When KLaSiS4 (P2_1, #4) is calculated with r2SCAN+rVV10, the mass density is 3.12 g cm⁻³, the decomposition energy (negative if stable) is -41 meV atom⁻¹ and the atomisation energy per atom is 4.89 eV atom⁻¹. Experimentally, KLaSiS4 (monoclinic) has a density of 3.127 g/cm³ (single crystal, from X-ray cell). When YTiSi (P4/nmm, #129) is calculated with DFT (PBE), the mass density is 4.43 g cm⁻³, the decomposition energy (negative if stable) is -8 meV atom⁻¹, the atomisation energy per atom is 5.36 eV atom⁻¹ and the density of states at the Fermi level is 0.84 per eV per atom. We ran DFT (r2SCAN) on HfGeTe (P4/nmm, #129) and found that its mass density is 8.83 g cm⁻³, its decomposition energy (negative if stable) is -23 meV atom⁻¹, its atomisation energy per atom is 4.93 eV atom⁻¹ and its density of states at the Fermi level is 0.20 per eV per atom. As measured, it has a density of 9.88 g/cm³ (tetragonal, X-ray density). We ran DFT (PBEsol) on BaTa2O3(AsO4)2 (R-3c, #167) and found that its mass density is 5.86 g cm⁻³. When NbIrGe (Pnma, #62) is calculated with DFT (r2SCAN), the mass density is 12.71 g cm⁻³, the decomposition energy (negative if stable) is 138 meV atom⁻¹, the atomisation energy per atom is 6.40 eV atom⁻¹ and the density of states at the Fermi level is 0.20 per eV per atom. When TiSi2N4 (P-3m1, #164) is calculated with r2SCAN+rVV10, the mass density is 3.73 g cm⁻³ and the atomisation energy per atom is 6.21 eV atom⁻¹. We ran DFT (r2SCAN) on AlOCl (Pmmn, #59) and found that its mass density is 2.83 g cm⁻³, its decomposition energy (negative if stable) is -1 meV atom⁻¹ and its atomisation energy per atom is 5.21 eV atom⁻¹. Experiment gives it a density of 2.6 g/cm³ (powder, X-ray density, X-ray diffraction). We ran DFT (r2SCAN) on Zr3Nb2Al3 (P63/mcm) and found that its mass density is 5.80 g cm⁻³, its decomposition energy (negative if stable) is 13 meV atom⁻¹, its atomisation energy per atom is 5.51 eV atom⁻¹ and its density of states at the Fermi level is 0.78 per eV per atom. When RbGaO2 (R-3m) is calculated with DFT (r2SCAN), the mass density is 5.95 g cm⁻³, the decomposition energy (negative if stable) is 245 meV atom⁻¹ and the atomisation energy per atom is 4.09 eV atom⁻¹. When Tl2MoO6 (I-42m, #121) is calculated with r2SCAN+U, the mass density is 7.90 g cm⁻³. We ran DFT (r2SCAN) on TaSiAs (P4/nmm, #129) and found that its mass density is 9.77 g cm⁻³, its decomposition energy (negative if stable) is -48 meV atom⁻¹, its atomisation energy per atom is 5.71 eV atom⁻¹ and its density of states at the Fermi level is 0.24 per eV per atom. We ran r2SCAN+rVV10 on Li3AlS3 (C2/c) and found that its mass density is 1.92 g cm⁻³, its decomposition energy (negative if stable) is 11 meV atom⁻¹ and its atomisation energy per atom is 4.02 eV atom⁻¹. When NaZr2Pt3 (Cmcm) (no spin) is calculated with r2SCAN+rVV10, the mass density is 11.21 g cm⁻³, the atomisation energy per atom is 6.07 eV atom⁻¹ and the density of states at the Fermi level is 0.379 per eV per atom. We ran DFT (PBE) on CsRh2S2 (I4/mmm, #139) and found that its mass density is 5.77 g cm⁻³, its atomisation energy per atom is 4.17 eV atom⁻¹ and its density of states at the Fermi level is 1.12 per eV per atom. When CrVO4-type InPO4 (Cmcm) is calculated with DFT (r2SCAN), the mass density is 4.78 g cm⁻³ and the atomisation energy per atom is 5.11 eV atom⁻¹. When InPO4 (Cmcm) is measured, the density is 4.9 g/cm³. We ran DFT (r2SCAN) on W4MoC5 (C2) and found that its mass density is 14.23 g cm⁻³, its decomposition energy (negative if stable) is 0 meV atom⁻¹, its atomisation energy per atom is 7.73 eV atom⁻¹ and its density of states at the Fermi level is 0.15 per eV per atom. When AcOBr (P4/nmm, #129) is calculated with r2SCAN+D4, the mass density is 7.79 g cm⁻³ and the decomposition energy (negative if stable) is -209 meV atom⁻¹. As measured, it has a density of 7.9 g/cm³ (tetragonal, 298 K). We ran r2SCAN+rVV10 on Cd4SiSe6 (Cc) and found that its mass density is 5.52 g cm⁻³, its decomposition energy (negative if stable) is -15 meV atom⁻¹ and its atomisation energy per atom is 3.08 eV atom⁻¹. Experiment gives it a density of 5.543 g/cm³ (monoclinic, calculated from X-ray cell). When LiTbCl4 (I4_1/a, #88) is calculated with r2SCAN+rVV10, the mass density is 3.83 g cm⁻³ and the decomposition energy (negative if stable) is 11 meV atom⁻¹. We ran r2SCAN+rVV10 on Rb2BaH4 (I-42d, #122) and found that its mass density is 3.54 g cm⁻³, its decomposition energy (negative if stable) is 24 meV atom⁻¹ and its atomisation energy per atom is 2.31 eV atom⁻¹. When BaBi2O6 (P-31m, #162) is calculated with DFT (r2SCAN), the mass density is 6.87 g cm⁻³, the decomposition energy (negative if stable) is -19 meV atom⁻¹ and the atomisation energy per atom is 4.12 eV atom⁻¹. We ran DFT (r2SCAN) on Sr2CaTeO6 (P2_1/c, #14) and found that its mass density is 5.23 g cm⁻³, its decomposition energy (negative if stable) is -39 meV atom⁻¹ and its atomisation energy per atom is 5.12 eV atom⁻¹. When ErAl2Ge2 (P-3m1, #164) is calculated with DFT (r2SCAN), the mass density is 6.01 g cm⁻³, the decomposition energy (negative if stable) is -10 meV atom⁻¹ and the density of states at the Fermi level is 0.28 per eV per atom. In experiments on it, the density is 6.032 g/cm³ (Al2CaSi2 type, X-ray density, powder XRD Rietveld). When Li2TeO4 (P2/c, #13) is calculated with DFT (r2SCAN), the mass density is 4.56 g cm⁻³ and the atomisation energy per atom is 4.02 eV atom⁻¹. Measurements on Li2TeO4 (tetragonal, distorted inverse spinel, P4122) find a density of 4.48 g/cm³ (measured density).